First-principles data

We ran DFT-PBEsol on tetragonal Ba2CdO3 in I4/mmm and found that its bulk elastic modulus is 65 GPa. When rhombohedral Ca2AuP in R3m is calculated with DFT-PBEsol, the bulk elastic modulus is 42 GPa. We ran PET-OMat-S (machine-learned potential) on orthorhombic SnPd and found that its bulk elastic modulus is 93 GPa. When tetragonal Ru3Mo3Ni2 in P4mm (fixed W3Mo3Ni2 cell) is calculated with MACE-MPA-0 (machine-learned potential), the bulk elastic modulus is 194 GPa. We ran PET-MAD-S 1.6+D3(BJ) (machine-learned potential) on tetragonal K2Na2PoS in P4/nmm and found that its bulk elastic modulus is 22 GPa. When monoclinic LuAg5 in C2/m is calculated with DFT-r2SCAN, the bulk elastic modulus is 93 GPa. When tetragonal Fe7Co9 in I4/mmm is calculated with EAM (force field), the bulk elastic modulus is 148 GPa. We ran PET-OMat-S (machine-learned potential) on orthorhombic Ba5Mg in Cmmm and found that its bulk elastic modulus is 9 GPa.